crystal  space group  system  method  result
Ga2BiSbTe6  -  sheet  PBE  average distance from each atom to its closest neighbor 2.791 Å; distance between the outermost atomic planes 8.008 Å; length of lattice vector a 4.191 Å; length of lattice vector b 7.318 Å; average distance from Bi to its 6 nearest neighbors 3.173 Å; average distance from Ga to its 6 nearest neighbors 3.079 Å
TaNb₃N₄(112̄0) slab  P6̄m2  film thickness 7.4 Å  PBE  average distance from each atom to its closest neighbor 2.102 Å; film thickness (nucleus to nucleus) 5.943 Å; shortest interatomic distance d_min 2.005 Å